First-principles data

When MgNi2P (Pnma) (r²SCAN geometry, cell setting with c < b < a) is calculated with HSE06 + Boltzmann transport with a constant relaxation time (remark: the same calculation in r2SCAN missed its lab check on Hall coefficients for a constant mean free path; a component's sign depends on the scattering that is assumed; so anisotropic that a polycrystal's value can lie far from the mean), the ordinary Hall coefficient R0 at 295 K in a weak field parallel to a (negative for electron-like carriers) is -2.62 ×10⁻¹⁰ m³/C, the low-field ordinary Hall constant at 295 K for a field applied along the b direction (positive if hole-like) is -4.28 ×10⁻¹⁰ m³/C, the ordinary Hall coefficient R0 in the low-field limit (T = 295 K, H ∥ c, negative for electrons) is 4.97 ×10⁻¹⁰ m³/C and the orientationally averaged weak-field ordinary Hall coefficient at 295 K is -0.642 ×10⁻¹⁰ m³/C.

We ran r2SCAN + Boltzmann transport with a constant mean free path on Hf2Au (I4/mmm) (r2SCAN structure) (remark: this method missed its lab check) and found that its ordinary Hall coefficient R0 at 295 K in a weak field parallel to a (negative for electron-like carriers) is 7.41 ×10⁻¹⁰ m³/C, its ordinary Hall coefficient R0 in the low-field limit (T = 295 K, H ∥ c, negative for electrons) is 2.74 ×10⁻¹⁰ m³/C and its orientationally averaged weak-field ordinary Hall coefficient at 295 K is 5.86 ×10⁻¹⁰ m³/C.

We ran r2SCAN + spin-orbit coupling + Boltzmann transport with a constant mean free path on AgIn2Na3 (Fd-3m) (geometry optimized at the r²SCAN level) (remark: the same calculation in r2SCAN missed its lab check; may not be converged) and found that its low-field ordinary Hall constant at 295 K (positive if hole-like) is 8.69 ×10⁻¹⁰ m³/C.

When Os3Sn7 (Im-3m) (r2SCAN structure) is calculated with r2SCAN + Boltzmann transport with a constant relaxation time (remark: this method missed its lab check on Hall coefficients for a constant mean free path), the low-field ordinary Hall constant at 295 K (positive if hole-like) is 9.07 ×10⁻¹⁰ m³/C.

When hexagonal AsPd2 (geometry optimized at the r²SCAN level) is calculated with LAK + Boltzmann transport with a constant mean free path (remark: the same calculation in r2SCAN missed its lab check), the ordinary Hall coefficient R0 at 295 K in a weak field parallel to a (negative for electron-like carriers) is -0.273 ×10⁻¹⁰ m³/C, the ordinary Hall coefficient R0 in the low-field limit (T = 295 K, H ∥ c, negative for electrons) is -0.037 ×10⁻¹⁰ m³/C and the orientationally averaged weak-field ordinary Hall coefficient at 295 K is -0.195 ×10⁻¹⁰ m³/C.

We ran r2SCAN + spin-orbit coupling + Boltzmann transport with a constant mean free path on BaPtP (P213) (r2SCAN structure) (remark: the same calculation in r2SCAN missed its lab check; the mean Hall coefficient's sign depends on the scattering that is assumed) and found that its low-field ordinary Hall constant at 295 K (positive if hole-like) is 16.6 ×10⁻¹⁰ m³/C.

When GeLuNi (Pnma) (relaxed using the r2SCAN functional, b the shortest axis and c the longest) is calculated with r2SCAN + Boltzmann transport with a constant relaxation time (remark: this method missed its lab check on Hall coefficients for a constant mean free path; so anisotropic that a polycrystal's value can lie far from the mean), the ordinary Hall coefficient R0 at 295 K in a weak field parallel to a (negative for electron-like carriers) is 5.98 ×10⁻¹⁰ m³/C, the low-field ordinary Hall constant at 295 K for a field applied along the b direction (positive if hole-like) is 0.604 ×10⁻¹⁰ m³/C, the ordinary Hall coefficient R0 in the low-field limit (T = 295 K, H ∥ c, negative for electrons) is 2.83 ×10⁻¹⁰ m³/C and the orientationally averaged weak-field ordinary Hall coefficient at 295 K is 3.14 ×10⁻¹⁰ m³/C.

When CLu3Tl (Pm-3m) (geometry optimized at the r²SCAN level) is calculated with LAK + Boltzmann transport with a constant mean free path (remark: the same calculation in r2SCAN missed its lab check; its Fermi surface is small, so slight doping could change this greatly), the low-field ordinary Hall constant at 295 K (positive if hole-like) is -151 ×10⁻¹⁰ m³/C.